Simulation summary

We ran PBE on a (110)-oriented AlTaO4 surface (#109) (6.9 Å thick layer) and found that its E_vac − E_CBM is 4.54 eV. When a neutral Se-on-S antisite defect (Se_{S}) in ordered AlSe0.5S0.5 (#160) (28 atoms per supercell, pure elements as reference) is calculated with PBE+D3(BJ), the formation energy E_f is 0.48 eV. We ran PBEsol on a neutral vacancy on the O sublattice (V_{O}) in Ba2WReO6 (#225) (supercell of 30 atoms) and found that its mean radial shift ⟨Δr⟩ of the defect's first neighbours (negative if inward) is -0.087 Å and its largest displacement of a host atom is 0.125 Å. Measurements on Sn3N4 (γ, spinel, Fd-3m) find a bulk modulus of 149 GPa (equation of state). We ran PBE on β-Sn3N4 (P63/m) and found that its bulk modulus is 104 GPa. When MgZnCd4O6 (#156) is calculated with PBE, the theoretical E_gap is 0.15 eV. When a (100)-oriented t-HfO2 surface (7.0 Å thick layer) is calculated with MS2, the ionization potential (IP) is 5.77 eV. We ran PBE on Al4Ga8C3 (#5) and found that its volume is 19.7 Å³ per atom. When ordered InAl0.5Ga0.5O3 (#8) is calculated with PBE+D3(BJ) (remark: doubtful: it includes the strain energy of another functional's geometry), the formation energy is -1.90 eV atom⁻¹. We ran PBEsol on the (110) surface of FeCoPtNi (Pmm2) (4.2 Å film) and found that its DOS near E_F (about ±0.2 eV) is 1.037 states/eV per atom, its spin polarisation near the Fermi level is -58.88 % and its highest spin moment of any atom is 2.880 μ_B. We ran PET-OMat-S (machine-learned potential) on Ti2TaVO8 (#25) and found that its ω_max(Γ) of the simulation cell is 936.5 1/cm and its formation energy referenced to the P21/m phases of TiVO4 and TiTaO4 is -78.56 meV atom⁻¹. When a (100)-oriented IrPtSi2 surface (#31) (5.3 Å thick layer) is calculated with PBEsol, the surface energy σ is 2.14 J/m2. When a 2D form of MoSSe (#164) (3 monolayers) is calculated with PBE+D3(BJ), the cleaving energy is 0.52 J/m2. We ran LDA on a (010)-oriented Cd3SSeTe surface (#8) (6.6 Å thick layer) and found that its theoretical E_gap is 1.46 eV. When a (11-20)-oriented LiIr surface (#187) (7.9 Å thick layer) is calculated with PBEsol, the E_vac − E_F is 3.58 eV. We ran PBEsol on a (001)-oriented ordered Hf0.5Zr0.5O2 surface (#4) (10.5 Å thick layer) and found that its avg. NN distance r_NN is 2.020 Å, its slab thickness d between the centres of the outermost atoms is 9.559 Å and its closest atom–atom distance is 1.929 Å. We ran PBE on a (101)-oriented KNi2S2 surface (#139) (11.0 Å thick layer) and found that its surface energy σ is 0.32 J/m2. When substitutional Sb on the S site (Sb_{S}) (site 2 of 4) in Mo3ReS8 (#44) (dopant: Sb, 12.5%) is calculated with PBE+D3(BJ) (remark: doubtful: the average over energy may be far from the value at the Fermi level itself, and can even change the other way), the DOS near E_F (about ±0.4 eV) is 0.044 states/eV per atom. We ran LDA on ordered In0.375Al0.125Ga0.5As (#6) and found that its formation energy is -0.28 eV atom⁻¹. We ran MACE-MPA-0 (machine-learned potential) on substitutional N on the O site (N_{O}) in cubic KTaO3 (substitution level 1/24) and found that its substitution energy E_sub is 4.79 eV. When substitutional Nd on the La site (Nd_{La}) in anti-ThCr2Si2-type La2BiO2 (substitution level 1/10) is calculated with PBEsol (remark: doubtful: the run may have ended in a false, metastable or unconverged electronic or spin state), the DOS near E_F (about ±0.4 eV) is 0.536 states/eV per atom and the spin polarisation near the Fermi level is 68.15 %. We ran PBEsol on a (001)-oriented HfTiSi surface (#63) (8.6 Å thick layer) and found that its surface energy σ is 1.65 J/m2. We ran PBE on substitutional Sb on the Re site (Sb_{Re}) in MoReS2Te2 (#44) (substitution level 1/4) and found that its DOS near E_F (about ±0.4 eV) is 0.445 states/eV per atom. Measurements on KCl (Fm-3m) find a mean surface energy of 0.11 J/m² (298 K). When a (110)-oriented rock-salt KCl surface (#225) (15.8 Å thick layer) is calculated with SevenNet-0 (machine-learned potential), the surface energy σ is 0.28 J/m2. We ran PBEsol on the (100) surface of Sc2InN3 (C2/m) (13.6 Å film) and found that its surface energy σ is 1.06 J/m2. Experimentally, SiO2 (amorphous) has an electron affinity of 0.9 eV (300 K, approximate). We ran LDA on a (100)-oriented SiO2 surface (#33) (5.1 Å thick layer) and found that its E_vac − E_CBM is 3.19 eV. We ran r2SCAN on ordered Si0.75Ge0.25O2 (#3) and found that its volume is 8.0 Å³ per atom. We ran vdW-DF on a (010)-oriented HfTiNbN3 surface (#44) (4.4 Å thick layer) and found that its DOS near E_F (about ±0.2 eV) is 0.504 states/eV per atom. We ran PBEsol on a neutral Ti-on-Hf antisite defect (Ti_{Hf}) in ordered Hf0.75Ti0.25N (#221) (32 atoms per supercell, pure elements as reference) (remark: doubtful: it includes the strain energy of another functional's geometry) and found that its formation energy E_f is 0.12 eV. We ran PBEsol on Fe3Ni (#65) and found that its DOS near E_F (about ±0.2 eV) is 1.116 states/eV per atom, its average Fermi velocity is 2.817 10⁵ m/s, its spin polarisation near the Fermi level is -6.72 % and its highest spin moment of any atom is 2.404 μ_B. When LiAgCl2 (#123) is calculated with GW (G0W0 from PBEsol), the theoretical E_gap is 2.75 eV. We ran LDA on the (110) surface of argutite (GeO2) (12.7 Å thick layer) and found that its E_vac − E_CBM is 6.96 eV. When PbBr2 (P63mc) is calculated with rVV10, the m_e* is 0.40 m0.